First-principles data

Crystal; Space group; Method; Mean distance from Cu to its 14 nearest neighbours [Å]
orthorhombic Nb4V2CuAu3; Amm2, no. 38; DFT (r2SCAN); 2.956